First-principles data

DFT-LDA gives the (111) surface of NiSi2 (space group Fm-3m) (9.3 Å film) (remark: doubtful: it includes the strain energy of another functional's geometry) a surface energy of 1.4 J m⁻². DFT-LDA gives the (010) face of alpha-PbF$_2$ (space group Pnma, no. 62) (slab thickness = 7.7 Å) (remark: doubtful: it includes the strain energy of another functional's geometry) a surface energy of 0.4 J m⁻². DFT (PBE) predicts that the (11$\bar{2}$0) face of SnGeSeTe (space group R3m, no. 160) (slab thickness = 10.6 Å) has a surface energy of 0.3 J m⁻². revPBE predicts that the (001) surface of FeSe2 (space group Pa-3) (11.4 Å film) (remark: doubtful: it includes the strain energy of another functional's geometry) has a surface energy of 0.7 J m⁻². revPBE predicts that the (001) surface of CrB-type CaSi (space group Cmcm) (11.7 Å film) (remark: doubtful: it includes the strain energy of another functional's geometry) has a surface energy of 0.6 J m⁻². DFT (PBE) predicts that the (001) surface of monoclinic ZrO2 (space group P21/c) (7.8 Å film) (remark: doubtful: it includes the strain energy of another functional's geometry) has a surface energy of 1.1 J m⁻². Experiment gives ZrO2 (monoclinic, P21/c) a mean surface energy of 2.9 J/m² (surface enthalpy, hydrated surface, averaged over facets, calorimetry on nanoparticles). DFT (PBEsol) gives the (110) face of NbAs (space group I4$_1$md, no. 109) (slab thickness = 3.6 Å) a surface energy of 2.0 J m⁻². DFT-LDA gives the (110) face of HfZrC$_2$ (space group P4/mmm, no. 123) (slab thickness = 11.5 Å) a surface energy of 2.0 J m⁻².